Task: estimate the DFT-PBEsol result for ZrTi4NbN6 (space group P3m1).
Answer: lowest optical-branch frequency at the BZ center (negative for an imaginary mode) 110.9 cm-1

Task: estimate the DFT-r2SCAN result for Y2Cu3Al (space group Cm).
Answer: DOS near E$_F$ (about ±0.2 eV) 0.598 states/eV per atom, free-carrier plasma energy averaged over all directions 3.388 eV and directionally averaged resistivity–mean free path product 17.55 10⁻¹⁶ Ω m²